{"compound": "ordered Mg₀.₅Zn₀.₅O", "space_group": "P3m1, No. 156", "system": "P3m1 configuration, 50% heteroatomic pairs", "method": "PBE+D3", "remark": "doubtful: it includes the strain energy of another functional's geometry", "energy relative to the P3m1 order with 33% unlike pairs [meV/atom]": -2.397}
{"compound": "Zn₃S₂Se", "space_group": "P6₃mc, No. 186", "method": "HSEsol", "remark": "doubtful: it includes the strain energy of another functional's geometry", "energy relative to the P3m1 order with 33% unlike pairs [meV/atom]": 0.007}
{"compound": "MgCd₂Se₃", "space_group": "P3m1, No. 156", "system": "P3m1 configuration, 17% heteroatomic pairs", "method": "DFT-PBEsol", "remark": "doubtful: it includes the strain energy of another functional's geometry", "energy relative to the P3m1 order with 33% unlike pairs [meV/atom]": -1.505}
{"compound": "InGaAlP3", "space_group": "P3m1", "system": "P3m1 order with 0% unlike pairs", "method": "PBE+D3", "remark": "doubtful: it includes the strain energy of another functional's geometry", "energy relative to the P3m1 order with 33% unlike pairs [meV/atom]": -0.509}
{"compound": "MgZn₂O₃", "space_group": "P6₃mc, No. 186", "method": "PBE+D3", "energy relative to the P3m1 order with 33% unlike pairs [meV/atom]": 0.345}
{"compound": "Ga₂AlN₃", "space_group": "P3m1, No. 156", "system": "P3m1 configuration, 17% heteroatomic pairs", "method": "HSEsol", "remark": "doubtful: it includes the strain energy of another functional's geometry", "energy relative to the P3m1 order with 33% unlike pairs [meV/atom]": -0.770}
{"compound": "Cd2ZnTe3", "space_group": "P63mc", "method": "bond-order (force field)", "energy relative to the P3m1 order with 33% unlike pairs [meV/atom]": 0.001}
{"compound": "Cd₃SeTe₂", "space_group": "P3m1, No. 156", "system": "P3m1 configuration, 17% heteroatomic pairs", "method": "DFT-PBE", "energy relative to the P3m1 order with 33% unlike pairs [meV/atom]": -0.994}
{"compound": "InAlSb2", "space_group": "R3m", "method": "PET-MAD-S 1.6 (machine-learned potential)", "energy relative to the P3m1 order with 33% unlike pairs [meV/atom]": 0.840}
{"compound": "SnSiGe2", "space_group": "R3m", "method": "DFT-PBEsol", "energy relative to the P3m1 order with 33% unlike pairs [meV/atom]": 0.316}
{"compound": "ordered Ga₀.₅Al₀.₅N", "space_group": "P3m1, No. 156", "system": "P3m1 configuration, 17% heteroatomic pairs", "method": "PBE+D3", "remark": "doubtful: it includes the strain energy of another functional's geometry", "energy relative to the P3m1 order with 33% unlike pairs [meV/atom]": -0.843}
{"compound": "In₃P₂As", "space_group": "P3m1, No. 156", "system": "P3m1 configuration, 17% heteroatomic pairs", "method": "GFN1-xTB (tight binding)", "energy relative to the P3m1 order with 33% unlike pairs [meV/atom]": 2.071}
{"compound": "NaBiTeSe", "space_group": "P3m1, No. 156", "system": "P3m1 configuration, 67% heteroatomic pairs", "method": "MACE-MPA-0 (machine-learned potential)", "energy relative to the P3m1 order with 33% unlike pairs [meV/atom]": -16.70}
{"compound": "ordered CdS₀.₅Se₀.₅", "space_group": "P3m1, No. 156", "system": "P3m1 configuration, 50% heteroatomic pairs", "method": "MACE-MPA-0 (machine-learned potential)", "energy relative to the P3m1 order with 33% unlike pairs [meV/atom]": -0.504}